At the r²SCAN level, Zn₂PBr (I-42d) (uniaxially strained by -1.5% along [001]) shows a lowest optical phonon at the zone centre (negative if imaginary) of 42.07 cm⁻¹, a mean electronic relative permittivity of 5.825, a long-wavelength refractive index (mean over directions) of 2.413 and a birefringence (extraordinary less ordinary index) of 0.024.
At the r²SCAN level, TaFePtPd (I-4m2) shows a lowest optical phonon at the zone centre (negative if imaginary) of 122.0 cm⁻¹.
According to GGA-PBEsol, Sr4As2O (I4mm) has a lowest optical phonon at the zone centre (negative if imaginary) of 34.71 cm⁻¹.
According to PET-OMat-S (machine-learned potential), AuCuSb (F-43m) has a lowest optical phonon at the zone centre (negative if imaginary) of 77.28 cm⁻¹.
At the GGA-PBEsol level, LiBaAlSb₂ (I-4m2) shows a lowest optical phonon at the zone centre (negative if imaginary) of 67.25 cm⁻¹.
According to GGA-PBEsol, Na4H2O2BrCl (Pm) has a lowest optical phonon at the zone centre (negative if imaginary) of 62.98 cm⁻¹.
According to r²SCAN, ordered PbGe₃.₅Si₁.₅ (P3m1) has a lowest optical phonon at the zone centre (negative if imaginary) of 27.64 cm⁻¹.
At the CHGNet 0.3.0 (machine-learned potential) level, MgIn₂SnAs₄ (I-42m) (+1.5% (001) biaxial strain, out-of-plane dimension fixed) shows a lowest optical phonon at the zone centre (negative if imaginary) of 36.95 cm⁻¹.
At the r²SCAN level, CaAgBi (F-43m) shows a lowest optical phonon at the zone centre (negative if imaginary) of 103.2 cm⁻¹.
According to CHGNet 0.3.0 (machine-learned potential), zirconium diphosphide (P6/mmm) has a lowest optical phonon at the zone centre (negative if imaginary) of -213.7 cm⁻¹.
At the GGA-PBEsol level, Cu2GeSe3 (Cmc21) shows a lowest optical phonon at the zone centre (negative if imaginary) of 42.57 cm⁻¹, a mean lattice thermal conductivity at 300 K of 5.316 W/(m K) and a mean lattice thermal conductivity at 300 K with a single isotope of each element of 5.389 W/(m K). In the lab, Cu2GeSe3 (Imm2) shows a thermal conductivity of 2.4 W/(m K) (polycrystal, 298 K).
According to r²SCAN, PdAuZn (Cm) (-2.25% biaxial strain in the (001) plane, other dimensions held) has a lowest optical phonon at the zone centre (negative if imaginary) of 78.98 cm⁻¹.
At the rVV10 level, ordered Si₀.₇₅Ge₀.₂₅TeI (P1) ((010) in-plane biaxial strain of -0.75%) shows a lowest optical phonon at the zone centre (negative if imaginary) of 31.00 cm⁻¹.
At the r²SCAN level, Cu3AsSe4 (I-42m) (+1.5% shear strain between [110] and [001]) shows a lowest optical phonon at the zone centre (negative if imaginary) of 62.11 cm⁻¹.
According to DFT-LDA, GaAs (P42/mnm) (+3.6% biaxial strain in the (001) plane, other dimensions held) has a lowest optical phonon at the zone centre (negative if imaginary) of 35.55 cm⁻¹.
At the PET-OMat-S (machine-learned potential) level, ordered Sn₀.₅Si₀.₅PbO₄ (C2/m) shows a lowest optical phonon at the zone centre (negative if imaginary) of 64.39 cm⁻¹, a mean lattice thermal conductivity at 300 K of 7.701 W/(m K) and a mean lattice thermal conductivity at 300 K with a single isotope of each element of 7.740 W/(m K).
According to r²SCAN, FeB-type manganese monoboride has a lowest optical phonon at the zone centre (negative if imaginary) of 252.2 cm⁻¹.
At the GGA-PBEsol level, ditantalum pentoxide (Cmmm) (strained +3.6% in shear between [100] and [010]) shows a lowest optical phonon at the zone centre (negative if imaginary) of 16.99 cm⁻¹, a mean lattice thermal conductivity at 300 K of 12.52 W/(m K) and a mean lattice thermal conductivity at 300 K with a single isotope of each element of 12.52 W/(m K). In the lab, Ta2O5 (phase not stated) shows a thermal conductivity of 0.2 W/(m K) (thin film coating, photothermal displacement).
According to PET-OMat-S (machine-learned potential), BaMgSe₂ (Cmcm) (at the lattice parameters of BaMgS₂) has a lowest optical phonon at the zone centre (negative if imaginary) of -48.63 cm⁻¹.
According to HSE06+D3, auric bromide (P-1) has a lowest optical phonon at the zone centre (negative if imaginary) of 31.28 cm⁻¹.
At the GGA-PBEsol level, TlCu₃O₂ (P2) (under an applied pressure of 10 GPa) shows a lowest optical phonon at the zone centre (negative if imaginary) of -27.23 cm⁻¹.
According to r²SCAN, CsAgAsCl₆ (C2) (uniaxially strained by -0.5% along [001]) has a lowest optical phonon at the zone centre (negative if imaginary) of 22.71 cm⁻¹.
According to SevenNet-0 (machine-learned potential), B20 PtAl (strained +0.75% in shear between [110] and [001]) has a lowest optical phonon at the zone centre (negative if imaginary) of 65.51 cm⁻¹.
According to MACE-MPA-0 (machine-learned potential), ordered In₀.₈Ga₀.₂P₀.₆Sb₀.₄ (R3m) (under an applied pressure of 4 GPa) has a lowest optical phonon at the zone centre (negative if imaginary) of 25.38 cm⁻¹.
According to Stillinger-Weber (force field), ordered CdS₀.₂₅Se₀.₂₅Te₀.₅ (R3m) ((0001) in-plane biaxial strain of -1%) has a lowest optical phonon at the zone centre (negative if imaginary) of 41.67 cm⁻¹.
According to r2SCAN+D3(BJ), β-diarsenic tritelluride ((0001) in-plane biaxial strain of -0.8%) has a lowest optical phonon at the zone centre (negative if imaginary) of 30.98 cm⁻¹.
At the DFT-LDA level, Au₂CdSiSe₄ (I-42m) shows a lowest optical phonon at the zone centre (negative if imaginary) of -32.91 cm⁻¹.
At the r²SCAN level, Si3GeSn2 (I-4m2) (+1% biaxial strain in the (001) plane) shows a lowest optical phonon at the zone centre (negative if imaginary) of 71.20 cm⁻¹, a mean lattice thermal conductivity at 300 K of 51.58 W/(m K), a lattice thermal conductivity across the c axis at 300 K of 57.24 W/(m K) and a mean lattice thermal conductivity at 300 K with a single isotope of each element of 68.23 W/(m K).
At the r²SCAN level, iron monosilicide (P6/mmm) shows a lowest optical phonon at the zone centre (negative if imaginary) of 201.0 cm⁻¹.
At the GFN1-xTB (tight binding) level, lonsdaleite-type elemental tin (-1.5% (0001) biaxial strain, out-of-plane dimension fixed) shows a lowest optical phonon at the zone centre (negative if imaginary) of 16.17 cm⁻¹.
According to r2SCAN+D3(BJ), Sn3ZnO4 (Amm2) (-2% biaxial strain in the (001) plane) has a lowest optical phonon at the zone centre (negative if imaginary) of 78.68 cm⁻¹.
At the r²SCAN level, KLiCu2Br4 (I222) shows a lowest optical phonon at the zone centre (negative if imaginary) of 35.90 cm⁻¹.